DFT results

| Crystal | Symmetry | Case | Functional | Remark | Result | measured |
|---|---|---|---|---|---|---|
| Ti2WC2 | R3m | - | PBEsol | - | C$_{33}$ 475.5 GPa; C$_{44}$ 138.6 GPa; Poisson's ratio ν$_H$ in the Hill approximation 0.262; longitudinal acoustic velocity (polycrystalline average) 7.071 km/s; shear sound speed (polycrystalline) 4.014 km/s; Debye temperature from elastic constants 590.8 K | - |
| rhombohedral GaBiF$_6$ | R-3, rhombohedral | - | PBEsol | - | lowest zone-center optical phonon frequency (negative if imaginary) 100.8 cm-1; ε$_∞$ (isotropic average) 2.651; directionally averaged long-wavelength refractive index 1.628; Δn (n$_e$ − n$_o$) 0.017 | - |
| L12 Ni$_3$Ge | - | biaxially strained by -4.5% in the (111) plane, cell otherwise fixed | HSE06 | - | calculated E$_{gap}$ 0.0 eV | - |
| orthorhombic In$_2$Ba$_2$O$_5$ | - | uniaxially strained by +2.4% along [100] | PBEsol | doubtful | static ε$_r$ 16 | - |
| tetragonal Ga$_3$NSb$_2$ | I-4m2, tetragonal | - | HSE06 | - | average volume per atom 22 Å3/atom | - |
| orthorhombic Mg$_3$K$_2$SiP$_4$ | C222, orthorhombic | - | SCAN | doubtful: it includes the strain energy of another functional's geometry | enthalpy of formation -0.7 eV/atom | - |
| tetragonal Zn$_2$Au$_2$La | I4/mmm, tetragonal | - | MACE-MPA-0 (machine-learned potential) | - | enthalpy of formation -0.6 eV/atom | - |
| rhombohedral AlGaB$_2$N$_4$ | R3m, rhombohedral | at a pressure of 9 GPa | PBEsol | - | lowest zone-center optical phonon frequency (negative if imaginary) 114.9 cm-1; average lattice thermal conductivity at 300 K 49.88 W/m·K; basal-plane (⊥ c) lattice thermal conductivity at T = 300 K 62.26 W/m·K; κ$_l$,avg (300 K, no isotope scattering) 52.60 W/m·K | - |
| cubic Ir$_4$YSr | F-43m, cubic | - | r²SCAN | - | enthalpy of formation -0.6 eV/atom | - |
| rhombohedral Cr$_2$Ge$_2$STe$_3$ | R3m, rhombohedral | - | optB88-vdW | - | N(E) within ~0.2 eV of E$_F$ 0.315 states/eV per atom; spin polarization near E$_F$ 99.52 %; maximum site-projected spin moment 3.654 μ_B | - |
| rhombohedral Cu$_3$Pd | R-3m, rhombohedral | - | mBEEF | - | calculated E$_{gap}$ 0.0 eV | Cu3Pd (Fm-3m): band gap 0 eV (a metal, no gap) |
| tetragonal ZrHf$_2$C$_2$N | I4mm, tetragonal | - | r²SCAN | - | enthalpy of formation -1.4 eV/atom | - |
| tetragonal Cu$_2$MgAu | P4/mmm, tetragonal | - | HISS | without LO-TO splitting | highest Γ-point phonon frequency 275 cm-1 | - |
| tetragonal TaLaO$_4$ | I4$_1$/a, tetragonal | - | MGGAC | - | calculated E$_{gap}$ 5.4 eV | - |
| tetragonal Cu$_2$BaB$_2$ | I4/mmm, tetragonal | - | vdW-DF-cx | - | enthalpy of formation 0.2 eV/atom | - |
| monoclinic GaAl$_3$N$_4$ | Cm, monoclinic | - | PBEsol | - | longitudinal acoustic velocity (polycrystalline average) 9.390 km/s; shear sound speed (polycrystalline) 5.377 km/s; Debye temperature from elastic constants 807.4 K | - |